{"compound": "Al/Ir-terminated IrAl(110) with adsorbed CH3CHNCH3", "method": "rev-vdW-DF2", "zero-point energy change on adsorption [eV]": 0.06, "net Bader charge on the adsorbate [e]": -0.75, "work function change on adsorption (one adsorbate per 1.02 nm²) [eV]": -0.61, "highest harmonic wavenumber of the adsorbate [cm-1]": 3016}
{"compound": "Al(CH3CH(CH2)CH3)2Cp adsorbed on Al/Rh-terminated RhAl(110)", "method": "rev-vdW-DF2", "remark": "some starts fell apart, so it may be short-lived", "zero-point energy change on adsorption [eV]": -0.09, "net Bader charge on the adsorbate [e]": -0.35, "work function change on adsorption (one adsorbate per 1.77 nm²) [eV]": -0.52, "highest harmonic wavenumber of the adsorbate [cm-1]": 3100}
{"compound": "N2* on Si-terminated TiSi(210) (cell axes b < c < a)", "method": "rev-vdW-DF2", "zero-point energy change on adsorption [eV]": 0.05, "net Bader charge on the adsorbate [e]": -0.23, "work function change on adsorption (one adsorbate per 0.97 nm²) [eV]": 0.08, "highest harmonic wavenumber of the adsorbate [cm-1]": 2169}
{"compound": "Ru(C2H5)Cp(CO)2 adsorbed on Ru(10-15)", "method": "rev-vdW-DF2", "zero-point energy change on adsorption [eV]": -0.14, "net Bader charge on the adsorbate [e]": -1.11, "work function change on adsorption (one adsorbate per 1.69 nm²) [eV]": -0.24, "highest harmonic wavenumber of the adsorbate [cm-1]": 3123}
{"compound": "surface-bound cyclo-CH2CH2CH2CHCH on Si-terminated, (210)-oriented HfSi (unit cell with b < c < a)", "method": "rev-vdW-DF2", "zero-point energy change on adsorption [eV]": 0.01, "net Bader charge on the adsorbate [e]": -0.11, "work function change on adsorption (one adsorbate per 1.07 nm²) [eV]": -0.59, "highest harmonic wavenumber of the adsorbate [cm-1]": 3097}
{"compound": "Al(CH3CH(CH2)CH3)2(Me-amd) adsorbed on Al-terminated RuAl(100)", "system": "Me-amd: N,N'-dimethylacetamidinate", "method": "rev-vdW-DF2", "zero-point energy change on adsorption [eV]": 0.02, "net Bader charge on the adsorbate [e]": -0.71, "work function change on adsorption (one adsorbate per 1.61 nm²) [eV]": -0.58, "highest harmonic wavenumber of the adsorbate [cm-1]": 3053}
{"compound": "MoO2Br_ads on molybdenum (111)", "method": "rev-vdW-DF2", "zero-point energy change on adsorption [eV]": 0.03, "net Bader charge on the adsorbate [e]": -1.82, "work function change on adsorption (one adsorbate per 1.2 nm²) [eV]": 0.32, "highest harmonic wavenumber of the adsorbate [cm-1]": 544}
{"compound": "Al(EtCp) adsorbed on Al/Co-terminated CoAl(110)", "method": "rev-vdW-DF2", "zero-point energy change on adsorption [eV]": 0.04, "net Bader charge on the adsorbate [e]": 0.78, "work function change on adsorption (one adsorbate per 0.91 nm²) [eV]": -0.88, "highest harmonic wavenumber of the adsorbate [cm-1]": 3152}
{"compound": "Hf/N-terminated HfN(100) with adsorbed CH3NCH2", "method": "rev-vdW-DF2", "remark": "the program warned about an electronic state", "zero-point energy change on adsorption [eV]": -0.01, "net Bader charge on the adsorbate [e]": -1.09, "work function change on adsorption (one adsorbate per 1.03 nm²) [eV]": 0.33, "highest harmonic wavenumber of the adsorbate [cm-1]": 2941}
{"compound": "Al(N(CH3)2)2Cp adsorbed on Al/Sc-terminated Al3Sc(111)", "method": "rev-vdW-DF2", "zero-point energy change on adsorption [eV]": 0.03, "work function change on adsorption (one adsorbate per 2.03 nm²) [eV]": -0.59, "highest harmonic wavenumber of the adsorbate [cm-1]": 3148}
{"compound": "CH2NH adsorbed on Si/Ti-terminated Ti5Si3(0001)", "method": "rev-vdW-DF2", "remark": "the program warned about an electronic state", "zero-point energy change on adsorption [eV]": 0.03, "net Bader charge on the adsorbate [e]": -1.20, "work function change on adsorption (one adsorbate per 1.44 nm²) [eV]": -0.40, "highest harmonic wavenumber of the adsorbate [cm-1]": 3241}
{"compound": "SiI2 adsorbate on TaSi2(10-12), Si-terminated", "method": "rev-vdW-DF2", "remark": "some starts fell apart, so it may be short-lived", "zero-point energy change on adsorption [eV]": 0.03, "net Bader charge on the adsorbate [e]": -0.34, "work function change on adsorption (one adsorbate per 1.53 nm²) [eV]": -0.11, "highest harmonic wavenumber of the adsorbate [cm-1]": 407}
{"compound": "cyclo-CH(SiH3)CHCHCHCH adsorbed on the Co/Si-terminated CoSi2(110) surface", "method": "rev-vdW-DF2", "zero-point energy change on adsorption [eV]": 0.01, "net Bader charge on the adsorbate [e]": -1.15, "work function change on adsorption (one adsorbate per 1.21 nm²) [eV]": -0.50, "highest harmonic wavenumber of the adsorbate [cm-1]": 3102}
{"compound": "Al(C2H5)I2 adsorbed on Al-terminated γ-TiAl(110)", "method": "rev-vdW-DF2", "remark": "some starts fell apart, so it may be short-lived", "zero-point energy change on adsorption [eV]": -0.01, "net Bader charge on the adsorbate [e]": -0.98, "work function change on adsorption (one adsorbate per 1.37 nm²) [eV]": 0.41, "highest harmonic wavenumber of the adsorbate [cm-1]": 2999}
{"compound": "SiH2F2 adsorbed on the NiSi (010) facet terminated by nickel and silicon (b axis shortest, c axis longest)", "method": "rev-vdW-DF2", "zero-point energy change on adsorption [eV]": -0.01, "net Bader charge on the adsorbate [e]": -0.14, "work function change on adsorption (one adsorbate per 1.16 nm²) [eV]": 0.33, "highest harmonic wavenumber of the adsorbate [cm-1]": 1550}
{"compound": "C2H6* on tetragonal MoSi2(110) (Mo/Si termination)", "method": "rev-vdW-DF2", "zero-point energy change on adsorption [eV]": 0.01, "net Bader charge on the adsorbate [e]": -0.02, "work function change on adsorption (one adsorbate per 1.25 nm²) [eV]": -0.30, "highest harmonic wavenumber of the adsorbate [cm-1]": 3028}
{"compound": "SiHCl3 adsorbate on Ni-terminated δ-Ni2Si(100) (lattice axes b < a < c)", "method": "rev-vdW-DF2", "remark": "some starts fell apart, so it may be short-lived", "zero-point energy change on adsorption [eV]": -0.03, "net Bader charge on the adsorbate [e]": -0.15, "work function change on adsorption (one adsorbate per 1.05 nm²) [eV]": 0.46, "highest harmonic wavenumber of the adsorbate [cm-1]": 1837}
{"compound": "Rh(Me-amd)(CO)2 adsorbed on Rh(111)", "system": "Me-amd: N,N'-dimethylacetamidinate", "method": "rev-vdW-DF2", "zero-point energy change on adsorption [eV]": -0.03, "net Bader charge on the adsorbate [e]": -0.27, "work function change on adsorption (one adsorbate per 1.57 nm²) [eV]": -0.88, "highest harmonic wavenumber of the adsorbate [cm-1]": 3039}
{"compound": "Co/Si-terminated CoSi(100) with adsorbed H2O", "method": "rev-vdW-DF2", "zero-point energy change on adsorption [eV]": 0.09, "net Bader charge on the adsorbate [e]": 0.05, "work function change on adsorption (one adsorbate per 1.17 nm²) [eV]": -0.38, "highest harmonic wavenumber of the adsorbate [cm-1]": 3663}
{"compound": "CH3CHCH2 adsorbed on Si-terminated tetragonal WSi2(112)", "method": "rev-vdW-DF2", "zero-point energy change on adsorption [eV]": 0.05, "net Bader charge on the adsorbate [e]": -1.15, "work function change on adsorption (one adsorbate per 1.24 nm²) [eV]": -0.30, "highest harmonic wavenumber of the adsorbate [cm-1]": 2990}
{"compound": "WOF2_ads on tungsten (110)", "method": "rev-vdW-DF2", "zero-point energy change on adsorption [eV]": 0.02, "net Bader charge on the adsorbate [e]": -0.96, "work function change on adsorption (one adsorbate per 1.14 nm²) [eV]": 0.64, "highest harmonic wavenumber of the adsorbate [cm-1]": 649}
{"compound": "AlHBr2 adsorbate on Al3Ti(110), Al-terminated", "method": "rev-vdW-DF2", "zero-point energy change on adsorption [eV]": 0.02, "net Bader charge on the adsorbate [e]": -1.26, "work function change on adsorption (one adsorbate per 1.4 nm²) [eV]": 0.30, "highest harmonic wavenumber of the adsorbate [cm-1]": 1284}
{"compound": "surface-bound Al(N(CH3)2)F2 on Al3Ta (110), Al-terminated", "method": "rev-vdW-DF2", "zero-point energy change on adsorption [eV]": 0.02, "net Bader charge on the adsorbate [e]": -0.84, "work function change on adsorption (one adsorbate per 1.4 nm²) [eV]": 0.00, "highest harmonic wavenumber of the adsorbate [cm-1]": 2996}
{"compound": "CH3_ads on iridium (111)", "method": "rev-vdW-DF2", "zero-point energy change on adsorption [eV]": 0.15, "net Bader charge on the adsorbate [e]": -0.10, "work function change on adsorption (one adsorbate per 1.03 nm²) [eV]": -0.20, "highest harmonic wavenumber of the adsorbate [cm-1]": 3028}